At the r2SCAN+rVV10 level, W(CO)6 on mono-Cl-terminated Si(100)-(2×1), both dimer atoms carrying one Cl each (undissociated, 0.85 molecules/nm²) shows a nearest nonbonded approach of adsorbate C to surface Cl of 3.17 Å and a largest W-C bond length change, adsorbed minus free molecule of -0.013 Å. According to ωB97M-V//ωB97X-D3(BJ), the gas-phase unimolecular decomposition of the SnH(OH)3 cation to the SnH(OH)2 cation and neutral OH (remark: not checked against measurements) has a dissociation energy at 0 K of 1.18 eV. According to ωB97X-D3(BJ), the protolytic elimination of HCl from RhCl3 + CH3OH to form Rh(CH3O)Cl2 in the gas phase has a H–O bond length (reacting bond, second reactant) of 0.96 Å and a Mayer bond order of the reacting H-O bond in the second reactant of 0.98. According to transition-state theory on r2SCAN+rVV10 (no better than guessing on published processes), the initial uptake of SiH3(NSi2H6) with no inhibitor on clean W(110) vs. a-Si3N4, σ(NH2) = 4.3 nm⁻², σ(NH) = 4.3 nm⁻² (gas-phase precursor at a pressure of 10 Pa) (remark: this method missed its lab check on sticking probabilities; first steps on ideal surfaces, not a film's selectivity; one patch of a glass that a learned potential made; the slab has a lower form; this approach missed its lab check on selectivity; uptake on Si3N4 may be too low; uptake on W(110) may be too high) has a log10 of the ratio of the uptake rate on W(110) to that on Si3N4 at 150 °C of 9.0, a log10 of the ratio of the uptake rate on W(110) to that on Si3N4 at 250 °C of 8.3 and a log10 of the ratio of the uptake rate on W(110) to that on Si3N4 at 350 °C of 7.8. According to r2SCAN on HSE06 geometries, iron substituting for zirconium in monoclinic zirconia (charge +1, spin 5/2, about C1 symmetry, nucleus: O with 1 Fe at 1.96 Å and 3 Zr at 2.19 to 2.56 Å, 1.96 Å from the atom with the most spin) has a nuclear quadrupole coupling constant of ¹⁷O of -3.90 MHz and a N↑ − N↓ in the atom's Voronoi cell of 0.053 electrons. At the DD-r2SCAN level, iridium substituting for silicon in 4H-silicon carbide [#186] (at a hexagonal (h) Si lattice site, total spin moment 1 μB in the 0 charge state and 2 μB in the -1 charge state) (remark: such values missed their lab check) shows a structural relaxation energy of the q = 0 state from the atomic positions of the q = -1 state of 0.30 eV, a S (q = 0, from the q = -1 geometry) of 3.9, an effective phonon frequency ħΩ for charge state 0 in the 0/-1 configuration coordinate diagram of 65 meV, a structural relaxation energy of the q = -1 state from the atomic positions of the q = 0 state of 0.30 eV, a S (q = -1, from the q = 0 geometry) of 3.9 and an effective phonon frequency ħΩ for charge state -1 in the 0/-1 configuration coordinate diagram of 66 meV. At the optB88-vdW//rev-vdW-DF2 level, the loss of one H atom from adsorbed CH3CH2CH2CH2 to the Rh(111) surface, leaving CH3CH2CH2CH* and H* (remark: not checked against measurements) shows a ΔE of reaction with adsorbates at infinite separation of -0.14 eV. According to rev-vdW-DF2, solid Mo(C4H7)(C5H5)(CO)2 (C4H7 has SMILES C=C([CH2-])C) (molecular crystal, space group P21/c, 4 formula units per primitive cell, hypothetical packing copied from the Cr analogue) has a density of 1.729 g cm⁻³ and a unit cell dimension along the unique axis of 9.321 Å. At the RPBE//r2SCAN+rVV10 level, the reaction NH2* + aniline → NHPh* + NH3 (surface group's replacement) on amorphous Si3N4 with 4.3 NH2 and 4.3 NH per nm² (computational cell spanning 1.16 nm^2) (remark: not checked against measurements; one patch of a glass that a learned potential made) shows a reactant adsorption energy (negative if bound) of 0.10 eV and an overall reaction energy at the most favourable site found (isolated reactants → isolated products) of 0.23 eV. According to r²SCAN, polar orthorhombic (Pca21) ZrO2 with Sc on 3.12% of the cation sites and Cl on 1.56% of the anion sites (fully relaxed (zero stress), one Zr31ScO63Cl SQS realization, single ferroelectric domain, Voigt axes 1 ∥ long lattice vector and 3 ∥ P counted from fluorite) (remark: not checked against measurements) has an e33 of -1.60 C m⁻², an e31 of -2.14 C m⁻², an e32 of -2.01 C m⁻², an e15 of -0.36 C m⁻² and an e24 of 0.70 C m⁻². At the r²SCAN level, H_i in a-In-Ga-O (In:Ga = 1:5) (+1 charge state, OH with O bonded to Ga×2 (1.91/1.95 Å), d(H···O) = 1.77 Å to the next O) (remark: a learned potential made the glass; this method's wavenumbers just missed their lab check) shows a harmonic vibrational frequency of the O-H stretch of 3187 cm⁻¹, an O–H bond length of 0.992 Å and a net atomic charge of H from Bader analysis of 0.62 e. According to PBEsol ΔSCF on r2SCAN+rVV10 geometries, a surface Al atom (bonded to 3 F and 3 O; 1.6 Å below the surface's top heavy atom; one of 10 alike) of fluorinated α-Al2O3(1-102), with 8.2 terminal F and 8.2 bridging F per nm² (remark: its lab check passed, but had no case like this; the surface is metastable, as it has a lower form) has a XPS chemical shift of Al 2p3/2 from the substrate component of 0.20 eV. According to PBE0-D3(BJ), the gas-phase reaction AlMe2(NHEt) → AlHMe2 + HN=CHMe (remark: not checked against measurements; the saddle lies below the separated products) has a ΔH‡ (298 K), one step of 138.8 kJ mol⁻¹ and a Δ‡S (one step, 298 K, 1 bar) of -18 J/(mol K). According to DD-r2SCAN, nickel substituting for indium in bixbyite indium oxide (minimum-energy configuration at every charge state) (remark: not checked against measurements) has a P_min (q = +1, EF at VBM), lowest principal value of the elastic dipole tensor Pij (P > 0 for expansion) of -16.0 eV, an intermediate principal double-force moment of the defect (elastic dipole, positive = expansive), charge +1, Fermi level at the top of the valence band of -16.0 eV and a largest eigenvalue of the defect force-dipole tensor at charge +1, with the Fermi level at the valence band edge (positive when the defect expands the lattice) of -11.8 eV. According to HSE06 on r2SCAN+rVV10 geometries, layered hexagonal (held flat) AlN with Gd on 33.3% of the cation sites (clamped to the wurtzite phase's (0001) plane at +3% biaxial strain, one quasi-random Al32Gd16N48 cell) (remark: not checked against measurements) has an energy relative to the wurtzite film of 236.8 meV per formula unit. According to BEEF-vdW + harmonic transition-state theory on rescaled rev-vdW-DF2 geometries and vibrations, outward diffusion of O at the Si-terminated MnP-type RhSi(011) surface (axes b < a < c, 1.3 O atoms/nm², from its most stable site 2.15 to 4.3 Å deep to that up to 2.15 Å deep) (remark: not checked against measurements; a whole plane shifted sideways, so it may depend on the slab's size) has a log10 k (k in s⁻¹) at 200 °C of 11.5, a log10 k (k in s⁻¹) at 300 °C of 11.8 and a log10 k (k in s⁻¹) at 400 °C of 11.9.